Calculated properties

Formula & System & Method & Remark & Momentum-transport cross section for collisions at 100 eV [Å²] & Momentum-transport cross section for collisions at 300 eV [Å²] & Momentum-transport cross section for collisions at 1000 eV [Å²] & Momentum-transport cross section for collisions at 3000 eV [Å²] \\
\hline
pair of neutral Mn and Te atoms in vacuum & energy: CM frame, scattering: classical, potential: repulsive part, state: lowest found & scalar-relativistic r²SCAN & not checked against measurements & 4.57 & 2.84 & 1.49 & 0.782 \\
an isolated pair of neutral Kr and Zr atoms & lowest electronic state found, classical scattering by the repulsive part of the potential, by centre-of-mass energy & scalar-relativistic PBE0 & not checked against measurements & 5.05 & 3.05 & 1.58 & 0.827 \\
an isolated pair of neutral C and P atoms & lowest electronic state found, classical scattering by the repulsive part of the potential, by centre-of-mass energy & scalar-relativistic MP2 & not checked against measurements & 1.92 & 0.952 & 0.391 & 0.145 \\
pair of neutral N and La atoms in vacuum & energy: CM frame, scattering: classical, potential: repulsive part, state: lowest found & scalar-relativistic ωB97M-V & not checked against measurements & 2.97 & 1.81 & 0.869 & 0.393 \\